DFT results

r²SCAN+rVV10 run on BaGe (Cmcm), along: 0 1 0 finished: ideal tensile strength σ_ideal = 2.6 GPa, critical tensile strain εc at peak stress = 12 %